Simulation summary

* gas-phase reaction GaMe2(NMe2) → GaHMe2 + MeN=CH2: ωB97M-V//PBE0-D3(BJ) (remark: not checked against measurements) reaction enthalpy at 298 K 142.1 kJ mol⁻¹, ΔrG (298 K, 1 bar) 91 kJ mol⁻¹, ΔrG (500 K, 1 bar) 56 kJ mol⁻¹, ΔrG (700 K, 1 bar) 21 kJ mol⁻¹
* the gas-phase reaction Cu(P(CH3)3)(acac) → Cu(P(CH3)3) + acac, acac: acetylacetonate: ωB97M(2)//PBE0-D3(BJ) (remark: not checked against measurements) reaction enthalpy at 298 K 438.3 kJ mol⁻¹
* vapor-phase conversion of MoCl5 and BH3 into MoHCl4 and BH2Cl by exchange of ligands: PW6B95-D3(BJ)//ωB97X-D3(BJ) (remark: not checked against measurements) enthalpy of reaction at 298 K -41.0 kJ mol⁻¹
* the gas-phase reaction Al(CH3CH(CH2)CH3)2(Me-amd) → Al(CH3CH(CH2)CH3)(Me-amd)(CH2) + CH3CHCH3, Me-amd: N,N'-dimethylacetamidinate: RPBE//PBE0-D3(BJ) (remark: not checked against measurements) reaction enthalpy at 298 K 271.3 kJ mol⁻¹
* gas-phase reaction Si3H8 → SiH3SiH + SiH4: r2SCAN-D4//PBE0-D3(BJ) (remark: the program warned about an electronic state) reaction enthalpy at 298 K 246.2 kJ mol⁻¹
* gas-phase silylation Ir(acac)(cod) + SiH4 → Ir(SiH3)(cod) + Hacac, Hacac: acetylacetone (enol), acac: acetylacetonate, cod: 1,5-cyclooctadiene: PBE0-D3(BJ)//ωB97X-D3(BJ) (remark: not checked against measurements) enthalpy of reaction at 298 K 147.2 kJ mol⁻¹
* bimolecular gas-phase abstraction step SiH3 + SiF4 → SiH3F + SiF3: PBE0-D3(BJ)//ωB97X-D3(BJ) enthalpy of reaction at 298 K 53.7 kJ mol⁻¹
* reaction of Zn(C2H5)2 with CH3OH to form Zn(C2H5)(CH3O) and C2H6 in the gas phase: PBE0-D3(BJ)//ωB97X-D3(BJ) enthalpy of reaction at 298 K -68.5 kJ mol⁻¹
* gas-phase reaction Ru(acac)2(CO)2 → Ru(acac)2(CO) + CO, acac: acetylacetonate: r2SCAN+rVV10//PBE0-D3(BJ) (remark: the same calculation in ωB97M-V missed its lab check) reaction enthalpy at 298 K 200.2 kJ mol⁻¹
* gas-phase reaction IrCl(CO)2 + H2 → IrH(CO)2 + HCl: CCSD(T)//PBE0-D3(BJ) (remark: not checked against measurements) reaction enthalpy at 298 K 102.8 kJ mol⁻¹
* gas-phase reaction Ti(N(CH3)2)3Cp → Ti(N(CH3)2)3 + Cp: r2SCAN+rVV10//PBE0-D3(BJ) (remark: not checked against measurements) reaction enthalpy at 298 K 340.0 kJ mol⁻¹
* gas-phase reaction HfCpCl3 + Si(CH3)(OSiH3)3 → Hf(CH3)Cl3 + Si(OSiH3)3(cyclo[CHCHCHCHCH]), second reactant: a molecular model of a methyl; surface modeled: a low-k organosilicate: PBE0-D3(BJ)//ωB97X-D3(BJ) (remark: not checked against measurements) enthalpy of reaction at 298 K 178.6 kJ mol⁻¹
* gas-phase reaction Ir(C5Me5)(chd) + H2 → IrH(chd) + C5Me5H, chd: 1,3-cyclohexadiene: ωB97M-V//PBE0-D3(BJ) (remark: not checked against measurements) reaction enthalpy at 298 K 264.1 kJ mol⁻¹, ΔrG (298 K, 1 bar) 238 kJ mol⁻¹, ΔrG (500 K, 1 bar) 220 kJ mol⁻¹, ΔrG (700 K, 1 bar) 203 kJ mol⁻¹
* gas-phase reaction HF + cyclo[CH2SiH2CH2SiH2] → CH3SiH2CH2SiH2F, second reactant: a molecular model of a carbosilane ring of two Si; surface modeled: a low-k organosilicate: PBE0-D3(BJ)//ωB97X-D3(BJ) (remark: not checked against measurements) enthalpy of reaction at 298 K -206.8 kJ mol⁻¹
* the gas-phase reaction RuCl2(CO)3 → RuCl2(CO)2 + CO: PBE0-D3(BJ) (remark: not checked against measurements) reaction enthalpy at 298 K 140.1 kJ mol⁻¹, entropy of reaction at 298 K and 1 bar 152 J/(mol K)
* the gas-phase protolysis SiH2I2 + CH3OH → SiHI2OCH3 + H2: PW6B95-D3(BJ)//ωB97X-D3(BJ) enthalpy of reaction at 298 K -101.0 kJ mol⁻¹
* the gas-phase reaction MoO2Br2 + B(OH)(OSiH3)2 → MoO2(OB(OSiH3)2)Br + HBr, second reactant: a molecular model of boron's hydroxyl; surface modeled: silica: ωB97M-V//ωB97X-D3(BJ) (remark: not checked against measurements) enthalpy of reaction at 298 K 19.6 kJ mol⁻¹, Gibbs free energy of reaction at 100 °C and 1 bar 29.5 kJ mol⁻¹, Gibbs free energy of reaction at 200 °C and 1 bar 33.2 kJ mol⁻¹, Gibbs free energy of reaction at 300 °C and 1 bar 37.0 kJ mol⁻¹, Gibbs free energy of reaction at 400 °C and 1 bar 40.9 kJ mol⁻¹
* gas-phase reaction Hhfac → hfac + H, Hhfac: hexafluoroacetylacetone (enol), hfac: hexafluoroacetylacetonate: rev-vdW-DF2//PBE0-D3(BJ) (remark: not checked against measurements) reaction enthalpy at 298 K 423.6 kJ mol⁻¹
* gas-phase reaction GeI4 + HF → GeFI3 + HI: ωB97M-V//PBE0-D3(BJ) reaction enthalpy at 298 K 19.5 kJ mol⁻¹, ΔrG (298 K, 1 bar) 13 kJ mol⁻¹, ΔrG (500 K, 1 bar) 8 kJ mol⁻¹, ΔrG (700 K, 1 bar) 1 kJ mol⁻¹
* the gas-phase oxidative addition RhCl(PF3) + SiH2Cl2 → RhH(SiHCl2)Cl(PF3): ωB97M-V//ωB97X-D3(BJ) (remark: this method missed its lab check on transition metals' reaction enthalpies) enthalpy of reaction at 298 K -176.7 kJ mol⁻¹, Gibbs free energy of reaction at 100 °C and 1 bar -109.2 kJ mol⁻¹, Gibbs free energy of reaction at 200 °C and 1 bar -90.4 kJ mol⁻¹, Gibbs free energy of reaction at 300 °C and 1 bar -71.7 kJ mol⁻¹, Gibbs free energy of reaction at 400 °C and 1 bar -53.1 kJ mol⁻¹
* the gas-phase reaction MoCp(allyl)(CO)2 + NH3 → MoCp(NH2)(CO)2 + propene: PBE0-D3(BJ) (remark: not checked against measurements) reaction enthalpy at 298 K 73.8 kJ mol⁻¹, entropy of reaction at 298 K and 1 bar 43 J/(mol K)
* the gas-phase oxidative addition PtCl2(CO)2 + H2O → PtH(OH)Cl2(CO)2: PW6B95-D3(BJ)//ωB97X-D3(BJ) (remark: the same calculation in ωB97M-V missed its lab check on transition metals' reaction enthalpies) enthalpy of reaction at 298 K 202.7 kJ mol⁻¹
* gas-phase reaction TaBr5 + SiH4 → TaHBr4 + SiH3Br: CCSD(T)//PBE0-D3(BJ) (remark: not checked against measurements) reaction enthalpy at 298 K 35.0 kJ mol⁻¹
* gas-phase reaction CHCCHCCCHCHO → CHCCHCCCH + HCO: CCSD(T)//PBE0-D3(BJ) (remark: not checked against measurements) reaction enthalpy at 298 K 333.7 kJ mol⁻¹
* gas-phase reaction Ru(EtCp)(dmpd) + HF → Ru(dmpd)F + EtCpH, dmpd: 2,4-dimethylpentadienyl: PBE0-D3(BJ) (remark: not checked against measurements) reaction enthalpy at 298 K 205.2 kJ mol⁻¹, entropy of reaction at 298 K and 1 bar 64 J/(mol K)
* gas-phase reaction SnH3(OiPr) → SnH3(OH) + propene: ωB97M(2)//PBE0-D3(BJ) (remark: not checked against measurements) reaction enthalpy at 298 K 61.6 kJ mol⁻¹
* the gas-phase reaction MoCl4 + H2 → MoHCl3 + HCl: PBE0-D3(BJ) (remark: not checked against measurements) reaction enthalpy at 298 K 95.9 kJ mol⁻¹, entropy of reaction at 298 K and 1 bar 38 J/(mol K)
* gas-phase reaction Ru(iPr-amd)2 + H2O → Ru(OH)(iPr-amd) + HiPr-amd, iPr-amd: N,N'-diisopropylacetamidinato: ωB97M(2)//PBE0-D3(BJ) (remark: not checked against measurements) reaction enthalpy at 298 K 123.5 kJ mol⁻¹
* gas-phase reaction Al(N(CH3)2)2Cl → AlH(N(CH3)2)Cl + CH3NCH2: RPBE//PBE0-D3(BJ) (remark: not checked against measurements) reaction enthalpy at 298 K 120.4 kJ mol⁻¹
* gas-phase reaction Si(OiPr)4 + H2O → Si(OH)(OiPr)3 + iPrOH: ωB97M(2)//PBE0-D3(BJ) (remark: not checked against measurements) reaction enthalpy at 298 K 9.5 kJ mol⁻¹
* gas-phase reaction AlH2Br → AlHBr + H: ωB97M-V//PBE0-D3(BJ) (remark: not checked against measurements) reaction enthalpy at 298 K 353.1 kJ mol⁻¹
* gas-phase reaction Al(NEtMe)3 + H2S → Al(NEtMe)2(SH) + HNEtMe: r2SCAN-D4//PBE0-D3(BJ) (remark: not checked against measurements) reaction enthalpy at 298 K -34.0 kJ mol⁻¹